At the r2SCAN+U level, Rb2BaNi2O5 in Cmcm shows an average volume per atom of 18 Å^3/atom. According to DFT-r2SCAN, Na2H(BH4) in I-42d has a theoretical density of 1.17 g/cc, an energy relative to competing phases of 32 meV atom⁻¹ and a cohesive energy of the solid of 2.83 eV/atom. At the DD-RSH-CAM level, rock salt KH shows a calculated DD-RSH-CAM minimum direct gap minus fundamental gap of 0.00 eV. At the DFT-r2SCAN level, CuZn2AlSe4 in I-42m shows a theoretical density of 5.03 g/cc, an energy relative to competing phases of 0 meV atom⁻¹ and a cohesive energy of the solid of 3.37 eV/atom.